With r2SCAN, we obtain for Ni5ZrP2 (No. 71) an electron occupation of the 4d subshell per zirconium atom of 3.1, a band center ε_4d − E_F of occupied Zr states of -3.07 eV, an electron occupation of the 3d subshell per nickel atom of 8.8, a band center ε_3d − E_F of occupied Ni states of -2.40 eV, an electron occupation of the 3p subshell per phosphorus atom of 3.8 and a band center ε_3p − E_F of occupied P states of -5.78 eV. Calculations on In5RbI6 (No. 12) with r2SCAN+rVV10 yield an electron occupation of the 4p subshell per rubidium atom of 6.0, a Rb 4p-band center vs. VBM (occupied states) of -11.13 eV, an electron occupation of the 5s subshell per indium atom of 1.9, an In 5s-band center vs. VBM (occupied states) of -3.23 eV, an electron occupation of the 5p subshell per indium atom of 1.0 and an electron occupation of the 5p subshell per iodine atom of 5.3. With r2SCAN, we obtain for NdNiGa4 (Cmcm) an electron occupation of the 4p subshell per gallium atom of 2.0 and a band center ε_4p − E_F of occupied Ga states of -3.51 eV. Calculations on SnPd4Mn3 (No. 139) with r2SCAN yield an electron occupation of the 3d subshell per manganese atom of 5.4, a band center ε_3d − E_F of occupied Mn states of -3.53 eV, an electron occupation of the 4d subshell per palladium atom of 9.4, a band center ε_4d − E_F of occupied Pd states of -3.52 eV, an electron occupation of the 5s subshell per tin atom of 1.4 and a band center ε_5s − E_F of occupied Sn states of -8.20 eV. With r2SCAN+rVV10, we obtain for CeTl2Sb2S6 (No. 12) an electron occupation of the 5s subshell per antimony atom of 1.9, a Sb 5s-band center vs. VBM (occupied states) of -7.76 eV, an electron occupation of the 5p subshell per antimony atom of 2.2, an electron occupation of the 3p subshell per sulfur atom of 4.6 and a S 3p-band center vs. VBM (occupied states) of -2.43 eV. Calculations on SnBa4P4 (No. 137) with r2SCAN+rVV10 yield an electron occupation of the 5p subshell per barium atom of 6.0, a Ba 5p-band center vs. VBM (occupied states) of -13.02 eV, an electron occupation of the 5s subshell per tin atom of 1.3, a Sn 5s-band center vs. VBM (occupied states) of -8.04 eV, an electron occupation of the 5p subshell per tin atom of 2.5 and an electron occupation of the 3p subshell per phosphorus atom of 4.6. Calculations on Al2ZnAuLa (No. 119) with r2SCAN yield an electron occupation of the 3d subshell per zinc atom of 9.9, a band center ε_3d − E_F of occupied Zn states of -7.51 eV, an electron occupation of the 3p subshell per aluminum atom of 2.6 and a band center ε_3p − E_F of occupied Al states of -2.64 eV. With r2SCAN+rVV10, we obtain for Ba2LaTe3 (C2/m) an electron occupation of the 5p subshell per barium atom of 6.0, a band center ε_5p − E_F of occupied Ba states of -14.62 eV, an electron occupation of the 5d subshell per lanthanum atom of 2.1, an electron occupation of the 4f subshell per lanthanum atom of 0.2, a band center ε_4f − E_F of occupied La states of -2.61 eV and an electron occupation of the 5s subshell per tellurium atom of 1.8. Calculations on MnCrO4 (Cmcm) with r2SCAN+U yield an electron occupation of the 3d subshell per manganese atom of 5.1, a Mn 3d-band center vs. VBM (occupied states) of -3.02 eV, an electron occupation of the 3d subshell per chromium atom of 3.9, a Cr 3d-band center vs. VBM (occupied states) of -5.31 eV, an electron occupation of the 2p subshell per oxygen atom of 4.8 and an O 2p-band center vs. VBM (occupied states) of -4.11 eV. Calculations on C15H11F3N2O2Pd (No. 9) with r2SCAN+rVV10 yield an electron occupation of the 2p subshell per carbon atom of 2.7, a C 2p-band center vs. VBM (occupied states) of -5.27 eV, an electron occupation of the 2p subshell per oxygen atom of 4.7, an O 2p-band center vs. VBM (occupied states) of -3.67 eV, an electron occupation of the 2p subshell per fluorine atom of 5.1 and a F 2p-band center vs. VBM (occupied states) of -6.57 eV. Calculations on Am5YN6 (No. 12) with r2SCAN yield an electron occupation of the 4d subshell per yttrium atom of 1.4, a band center ε_4d − E_F of occupied Y states of -2.56 eV, an electron occupation of the 6d subshell per americium atom of 1.4, a band center ε_6d − E_F of occupied Am states of -2.68 eV, an electron occupation of the 5f subshell per americium atom of 6.3 and a band center ε_5f − E_F of occupied Am states of -0.74 eV. With r2SCAN, we obtain for Fe5ErP3 (No. 62) an electron occupation of the 5d subshell per erbium atom of 2.5, an electron occupation of the 3d subshell per iron atom of 6.8, a band center ε_3d − E_F of occupied Fe states of -3.03 eV, an electron occupation of the 3p subshell per phosphorus atom of 3.9 and a band center ε_3p − E_F of occupied P states of -5.20 eV. Calculations on BSeF (P3m1) with r2SCAN+rVV10 yield an electron occupation of the 2p subshell per boron atom of 1.5, a B 2p-band center vs. VBM (occupied states) of -4.68 eV, an electron occupation of the 4p subshell per selenium atom of 4.0, a Se 4p-band center vs. VBM (occupied states) of -2.90 eV, an electron occupation of the 2p subshell per fluorine atom of 5.4 and a F 2p-band center vs. VBM (occupied states) of -5.94 eV. Calculations on La5Ni2Al3 (Cmcm) with r2SCAN yield an electron occupation of the 3p subshell per aluminum atom of 2.2 and a band center ε_3p − E_F of occupied Al states of -1.64 eV. With r2SCAN, we obtain for Ru2CaBaSi2 (No. 99) an electron occupation of the 5p subshell per barium atom of 6.0, a band center ε_5p − E_F of occupied Ba states of -13.73 eV, an electron occupation of the 4d subshell per ruthenium atom of 7.7, a band center ε_4d − E_F of occupied Ru states of -2.35 eV, an electron occupation of the 3p subshell per silicon atom of 3.1 and a band center ε_3p − E_F of occupied Si states of -2.98 eV. With r2SCAN, we obtain for La2GaGe3 (Pmm2) an electron occupation of the 5d subshell per lanthanum atom of 2.1, a band center ε_5d − E_F of occupied La states of -2.38 eV, an electron occupation of the 4f subshell per lanthanum atom of 0.2, a band center ε_4f − E_F of occupied La states of -1.57 eV, an electron occupation of the 4s subshell per gallium atom of 1.0 and a band center ε_4s − E_F of occupied Ga states of -7.18 eV. With r2SCAN, we obtain for Nb3Mo2Ir (Cmmm) an electron occupation of the 4d subshell per niobium atom of 4.1, a band center ε_4d − E_F of occupied Nb states of -2.77 eV, an electron occupation of the 4d subshell per molybdenum atom of 5.3, a band center ε_4d − E_F of occupied Mo states of -2.33 eV, an electron occupation of the 5d subshell per iridium atom of 7.8 and a band center ε_5d − E_F of occupied Ir states of -3.77 eV. Calculations on TaYbRa2O6 (No. 225) with r2SCAN yield an electron occupation of the 5d subshell per ytterbium atom of 1.3, an Yb 5d-band center vs. VBM (occupied states) of -3.16 eV, an electron occupation of the 4f subshell per ytterbium atom of 13, an Yb 4f-band center vs. VBM (occupied states) of -1.38 eV, an electron occupation of the 5d subshell per tantalum atom of 2.4 and a Ta 5d-band center vs. VBM (occupied states) of -3.52 eV. Calculations on AlIn2Ca4 (No. 166) with r2SCAN yield an electron occupation of the 5s subshell per indium atom of 1.6, a band center ε_5s − E_F of occupied In states of -5.27 eV, an electron occupation of the 5p subshell per indium atom of 3.3, a band center ε_5p − E_F of occupied In states of -1.12 eV, an electron occupation of the 3p subshell per aluminum atom of 2.5 and a band center ε_3p − E_F of occupied Al states of -1.70 eV. With r2SCAN, we obtain for In2BiSrO6 (No. 146) an electron occupation of the 5p subshell per indium atom of 0.7, an In 5p-band center vs. VBM (occupied states) of -3.59 eV, an electron occupation of the 2p subshell per oxygen atom of 5.0 and an O 2p-band center vs. VBM (occupied states) of -2.57 eV. Calculations on Zr3FeAl3Sn2 (P-62m) with r2SCAN yield an electron occupation of the 5s subshell per tin atom of 1.2, a band center ε_5s − E_F of occupied Sn states of -8.63 eV, an electron occupation of the 5p subshell per tin atom of 3.0 and a band center ε_5p − E_F of occupied Sn states of -3.45 eV. With r2SCAN, we obtain for Ru2V2Y (No. 139) an electron occupation of the 4d subshell per yttrium atom of 2.0, a band center ε_4d − E_F of occupied Y states of -2.19 eV, an electron occupation of the 3d subshell per vanadium atom of 3.8, a band center ε_3d − E_F of occupied V states of -2.02 eV, an electron occupation of the 4d subshell per ruthenium atom of 7.4 and a band center ε_4d − E_F of occupied Ru states of -2.80 eV. With r2SCAN, we obtain for Cd4Be3Si3O12S (P-43n) an electron occupation of the 3p subshell per sulfur atom of 5.2 and a S 3p-band center vs. VBM (occupied states) of -1.11 eV. With r2SCAN, we obtain for Ti5Al2Sn (I4/mmm) an electron occupation of the 3d subshell per titanium atom of 3.0, a band center ε_3d − E_F of occupied Ti states of -1.29 eV, an electron occupation of the 3p subshell per aluminum atom of 2.5, a band center ε_3p − E_F of occupied Al states of -2.92 eV, an electron occupation of the 5s subshell per tin atom of 1.3 and a band center ε_5s − E_F of occupied Sn states of -8.35 eV.